First-principles data

Task: estimate the rVV10+SOC result for PuOs₂Si₂ (space group I4/mmm).
Answer: density of states within about 0.2 eV of the Fermi energy 1.283 states/eV per atom, largest atomic spin magnetic moment 4.467 μB and largest orbital moment magnitude on any atom 2.330 μB

Task: estimate the SevenNet-0 (machine-learned potential) result for V₄Mo₃Fe (space group P4/mmm).
Answer: ΔH_f -0.16 eV/atom

Q: What does DFT-HSE06 give for CdZn5O6 (space group P3m1)?
A: The calculated band-gap energy is 1.67 eV.

Q: What does DFT-r2SCAN give for ScSb (space group P6₃/mmc) (atoms initially in the NiAs-type arrangement)?
A: The longitudinal wave velocity of the polycrystalline aggregate is 4.913 km/s, the transverse wave speed c_T in a polycrystalline solid is 2.862 km/s and the Debye temperature from elastic constants is 319.1 K.

Q: What does SCAN give for NaCl-type HgTe?
A: The density of states within about 0.2 eV of the Fermi energy is 0.581 states/eV per atom and the average Fermi velocity is 8.391 10⁵ m/s.

Q: What does DFT-r2SCAN give for MnFePd₃Ni₃ (space group C2/m)?
A: The total magnetic moment per atom is 1.30 μ_B/atom.

Task: estimate the PET-OMat-S (machine-learned potential) result for ordered Y₂Hf₀.₅Zr₁.₅O₇ (space group R-3m) ((0001) in-plane biaxial strain of +1.5%).
Answer: strain energy per atom 5.402 meV per atom and average in-plane stress (σ_xx + σ_yy)/2 (tensile > 0) 4.225 GPa

Task: estimate the rSCAN result for PdPt₃Si₄ (space group Cm) (remark: doubtful: it includes the strain energy of another functional's geometry).
Answer: ΔH_f -0.63 eV/atom